Calculated properties

Crystal; Symmetry; System; Method; Remark; Result
gas-phase reaction Si(NHiPr)(NMe2)3 → Si(NMe2)3 + NHiPr; -; -; PBE0-D3(BJ); -; "Si-N distance to the leaving ligand in the reactant 1.715 Å; total Wiberg-Mayer bond order to the leaving ligand 0.83; relaxed force constant of the bond that breaks 411 N/m; Bader charge on the leaving ligand in the reactant -0.78 e; electronic dissociation energy to unrelaxed fragments 449 kJ/mol"
Ta2N; P-31m, trigonal; hydrogen trapped by the tantalum vacancy, H next to 3 Ta and 1 N, including the vacancy's formation, H taken from H2 gas, removed Ta referred to the pure element; RPBE on rescaled r²SCAN geometries; not checked against measurements; "solution energy (without zero-point energy) 1.96 eV; solution energy (with zero-point energy from r2SCAN) 2.04 eV"
fluorinated monoclinic HfO2(-111) surface (18.3 F/nm²); -; "C atom (bonded to 3 H and C; one of 2 alike) of intact adsorbed acetylacetone (enol), coverage 0.76 per nm²"; HSE06 ΔSCF on r²SCAN+rVV10 geometries; "its lab check passed, but had no case like this; the surface is metastable, as it has a lower form; a bond of the surface opens"; core-level C 1s binding energy (from the vacuum level of the adsorbate-free surface, calibrated to one measured line) 292.43 eV
aqueous cleavage of the Si-O bond of Si(OPO(OH)2)(OSiH3)2-OSiH3 (a cluster model of SiO2) by H3PO4; -; 3 further explicit waters, etchant at 1 mol/L, associative path; LC-ωPBE-D3(BJ)/SMD//B3LYP-D4; "this method missed its lab check; the change with temperature is unreliable"; "log10 of the Eyring rate per bond in s⁻¹ (80 °C, 1 mol/L of etchant) 6.0; log10 of the Eyring rate per bond in s⁻¹ (160 °C, 1 mol/L of etchant) 5.1"